DFT results

r2SCAN+rVV10 gives ordered Mg₀.₈Cd₀.₂Te [#156] a ΔEf of -0.93 eV atom⁻¹. GGA-PBEsol predicts that Sc₅Al₄ [#193] has a ΔEf of -0.38 eV atom⁻¹. r²SCAN predicts that NiIr₃Si₂ [#115] has a ΔEf of -0.54 eV atom⁻¹. r²SCAN gives Nb₄SiC₂ [#63] a ΔEf of -0.67 eV atom⁻¹. r2SCAN+rVV10 gives ordered ZnSe₀.₅S₀.₅ [#115] a ΔEf of -0.89 eV atom⁻¹. r2SCANh predicts that Ba₂Nb₂O₇ [#63] has a ΔEf of -3.18 eV atom⁻¹. r²SCAN gives B2 ScCd [Pm-3m] a ΔEf of -0.33 eV atom⁻¹. r2SCAN+rVV10 predicts that Ba₂BiInS₅ [#36] has a ΔEf of -1.52 eV atom⁻¹. r2SCAN+rVV10 gives Y₃BiTe₃ [#11] a ΔEf of -1.48 eV atom⁻¹. r²SCAN gives Tl₂PtF₆ [#164] a ΔEf of -1.86 eV atom⁻¹. HSE gives ordered ZnSn₀.₅Ge₀.₅N₂ [#31] a ΔEf of -0.11 eV atom⁻¹. r²SCAN predicts that Ta₆AgAu [#200] has a ΔEf of 0.10 eV atom⁻¹. HSEsol predicts that Ag₂BeSiTe₄ [#121] has a ΔEf of -0.18 eV atom⁻¹. r2SCAN+rVV10 gives Sc₃In₂Te₆ [#12] a ΔEf of -1.06 eV atom⁻¹. r²SCAN gives NiWO4 [P21/c] a ΔEf of -1.91 eV atom⁻¹. In experiments on NiWO4 (P2/c), the formation enthalpy is -1.958 eV/atom (298 K). r²SCAN gives Zr2Be2In [P4/mbm] a ΔEf of -0.35 eV atom⁻¹. r2SCAN+D4 predicts that Bi2Se2S [R-3m] has a ΔEf of -0.45 eV atom⁻¹. r2SCAN+rVV10 gives ordered Mg₀.₄Cd₀.₂Zn₀.₄Te [#119] a ΔEf of -0.71 eV atom⁻¹. r²SCAN gives RuIr₃ [#139] a ΔEf of -0.04 eV atom⁻¹. r²SCAN predicts that Ni₂CrSe₄ [#74] has a ΔEf of -0.51 eV atom⁻¹. HSE predicts that Si2BP [I-42d] has a ΔEf of -0.20 eV atom⁻¹. r²SCAN gives CsHg₂Tl₉ [#141] a ΔEf of -0.07 eV atom⁻¹. HSE predicts that Sb₂SiO₅ [#36] has a ΔEf of -1.82 eV atom⁻¹. r²SCAN predicts that ZrRu3B [Pm-3m] has a ΔEf of -0.50 eV atom⁻¹.